clean C54-TiSi2(001), surface Ti atom (bonded to 8 Si, and to Cl of the adsorbate; 0.1 Å above the adsorbate-free surface's top heavy atom; one of 2 alike) beside reacted SiCl2 (split into Si (on Si and Ti) and 2 × Cl (on Ti)), adsorbed at a surface density of 0.64 × 10¹⁴ per cm²; r2SCAN ΔSCF on r2SCAN+rVV10 geometries (remark: its lab check passed, but had no case like this; the thin slab distorts; the surface is metastable, as it has a lower form; other products may be lower); Ti 2p3/2 relative binding energy (substrate line set to zero) 0.88 eV; Ti 2p3/2 XPS shift due to initial-state effects, measured from the substrate's own peak 1.11 eV; final-state contribution to the Ti 2p3/2 core-level shift relative to the substrate peak -0.23 eV
bare TiO2 anatase (101) surface, surface Ti atom (bonded to 5 O, and to F of the adsorbate; 0.8 Å below the adsorbate-free surface's top heavy atom) beside intact adsorbed BF3, adsorbed at a surface density of 0.86 × 10¹⁴ per cm²; r2SCAN ΔSCF on r2SCAN+rVV10 geometries (remark: its lab check passed, but had no case like this; less sure for a transition metal in a compound); Ti 2p3/2 relative binding energy (substrate line set to zero) 0.24 eV; Ti 2p3/2 XPS shift due to initial-state effects, measured from the substrate's own peak 0.09 eV; final-state contribution to the Ti 2p3/2 core-level shift relative to the substrate peak 0.15 eV
bare TiN(100), Ti atom (bonded to 4 F, and to N of the surface) of intact adsorbed TiF4, coverage 0.86 per nm²; PBEsol ΔSCF on r2SCAN+rVV10 geometries (remark: its lab check passed, but had no case like this; less sure for a transition metal in a compound); Ti 2p3/2 relative binding energy (substrate line set to zero) 0.66 eV